Calculated properties

| Compound | Case | Theory | Remark | Result |
|---|---|---|---|---|
| α-cristobalite SiO₂(101) surface with 4.9 single silanol groups/nm² | reaction O-SiMe2Cl* + H2O → O-SiMe2(OH)* + HCl (co-reactant's ligand exchange; following O-H* + SiMe2Cl2 → O-SiMe2Cl* + HCl; the grafted Si is bonded to one O of the surface), periodic cell with a 1.63 nm² cross section | r²SCAN+rVV10 | not checked against measurements | energy of adsorption of the unreacted species (exothermic taken as negative) -0.75 eV; overall reaction energy ΔE (isolated reactants → isolated products) -0.20 eV; reaction energy from isolated reactants to adsorbed products (before desorption) -0.69 eV; desorption energy of the gaseous byproduct 0.49 eV |
| β-ZrF4(100) with one added ZrF4 unit | ligand transfer F* + HI → I* + HF, which hands I to the added Zr atom (originally bonded to 6 F), 1.54 nm² cell | rev-vdW-DF2//r²SCAN+rVV10 | not checked against measurements | adsorption energy of the unreacted molecule (negative = exothermic) -0.25 eV; overall reaction energy, separated reactants to separated products 0.45 eV; reaction energy from the separated reactants to the adsorbed products, before desorption -0.02 eV; desorption energy of the product molecule 0.47 eV |
| β-Si₃N₄(0001) facet functionalized with F at 6.0/nm² and NH at 6.0/nm² | ligand transfer F* + SiHCl(CH3)2 → Cl* + SiHF(CH3)2, which hands Cl to a top Si atom (originally bonded to 3 N and 1 F), lateral cell area of 1.50 nm² | ωB97M-V//r²SCAN+rVV10 | not checked against measurements | adsorption energy of the unreacted molecule (negative = exothermic) -0.57 eV; overall reaction energy, separated reactants to separated products 0.22 eV; reaction energy from the separated reactants to the adsorbed products, before desorption -0.28 eV; desorption energy of the product molecule 0.51 eV |
| amorphous HfO₂ with an unpassivated surface | ligand transfer O* + BBr3 → O-BBr2* + Br*, which hands Br to a top Hf atom (originally bonded to 5 O), lateral cell area of 1.19 nm² | r²SCAN+rVV10 | not checked against measurements; one patch of a glass that a learned potential made | adsorption energy of the unreacted molecule (negative = exothermic) -2.50 eV; reaction energy from the separated reactants to the product -3.61 eV |
| Si0.5Ge0.5(100)-(2×1), with one F on each dimer atom | etch step F2(g) → F (on a further Si and a further Ge) + F (on the site's own Ge), with the surface's Si-Ge parted (the first reaction of F2 near the Ge-Ge back bond of (*Ge)GeF3; once the site has reacted with 2 F2), 1.22 nm² cell | rev-vdW-DF2//r²SCAN+rVV10 | not checked against measurements; one random arrangement of the alloy | adsorption energy of the unreacted molecule (negative = exothermic) -0.08 eV; reaction energy from the separated reactants to the product -5.79 eV |
| otherwise adsorbate-free AlN(101̄0) surface | reaction GeH4(g) + NH2* → NH(GeH3)* + H2(g) (exchange with a surface group; the molecule's Ge atom gives one of its own H atoms to the leaving group, and takes the surface's) at a surface Al atom, neighbouring N site occupied by H, cell area 1.23 nm² | r²SCAN+rVV10 | not checked against measurements; the reference surface relaxed to a lower form; the surface rearranged as it relaxed | precursor-state adsorption energy before reaction (negative = bound) -0.54 eV; reaction energy ΔE, separated reactants → separated products 0.27 eV; reaction energy from separated reactants to adsorbed products, before desorption -0.02 eV; desorption energy E_des (gaseous product) 0.30 eV |
| hydroxylated wurtzite ZnO(0001) surface with a bridging OH density of 5.6 nm⁻² | reaction O-H* + InCp → O-In* + CpH (first ligand exchange), 1.08 nm² slab cell | HSE06-D3(BJ)//r²SCAN+rVV10 | not checked against measurements; a bond of the adsorbed molecule has already changed; the polar slab has an unscreened field | precursor-state adsorption energy before reaction (negative = bound) -1.51 eV |
| fluorinated TiO₂(101) (anatase) bearing 5.2 terminal F/nm² and 5.2 bridging F/nm² | etch step *TiF2 + HCl(g) → *TiF2-Cl + H (on 1 O) (HCl splitting its H-Cl bond), periodic slab with a lateral area of 1.16 nm² | rev-vdW-DF2//r²SCAN+rVV10 | not checked against measurements | adsorption energy of the pre-reaction complex (negative if exothermic) -0.16 eV; reaction energy from separated reactants to product 1.05 eV; energy of the same dissociation from the separated reactants to its lowest product found, which may be bonded otherwise than in the equation 0.83 eV |